DFT results

Calculations on a surface Ta atom (bonded to 5 N, and to O and N of the adsorbate; 0.2 Å below the adsorbate-free surface's top heavy atom) beside intact adsorbed N2O on adsorbate-free cubic-phase TaN(100) with structural distortion (at a coverage of 0.65/nm²) with r²SCAN ΔSCF on r²SCAN+rVV10 geometries (remark: its lab check passed, but had no case like this; the thin slab distorts; the surface is metastable, as it has a lower form; the slab is probably too thin, so it may be 0.4 eV off; at best metastable, as a reacted form is lower) yield a Ta 4f7/2 core-level shift with respect to the substrate line of 0.67 eV, an initial-state contribution to the Ta 4f7/2 core-level shift relative to the substrate peak of 0.51 eV and a screening component of the substrate-referenced tantalum 4f7/2 binding-energy shift of 0.16 eV.